First-principles data

gaseous Sc(NH2), name: amidoscandium | ωB97M-V//ωB97X-D3(BJ) | proportion of Sc 3d character in the vertically ionised molecular orbital 13 % | portion of the vertically ionised orbital falling outside the shells occupied in the free atoms 7 %